## LaPt₄Zn (Cmmm), Al-on-Zn substitution (AlZn), 1 out of 6
DFT-PBEsol results
substitution energy: -1.23 eV

## strontium arsenide (P-3m1), Ge-on-As substitution (GeAs), 1 out of 12
DFT-HSE06 results
remark: doubtful
calculated maximum bandgap in the neighbourhood of the Fermi energy: 0.446 eV